Simulation summary

InPb (P4/mmm) / AM05 / V/N: 28.4 Å3/atom